First-principles data

formula	case	method	remark	Ge···Se separation of the attacked centre and the leaving atom [Å]	Ge–N distance (attacked atom to the molecule's N) [Å]	distance between the N of the molecule and the transferred H [Å]	distance between the leaving-group selenium and the transferring hydrogen [Å]
amorphous-phase GeSe	reaction Ge-Se + NH3 → Ge-NH2 + H-Se of one molecule with one Ge-Se bond, at one 2.43 Å bond picked for a low transition state, with the attacked Ge bonded to 2 Se and 2 Ge, and the leaving Se to 2 Ge at an angle of 94° to the bond, with the molecule beside it, before it reacts	r2SCAN+rVV10	a learned potential made the glass	2.44	5.09	1.02	4.42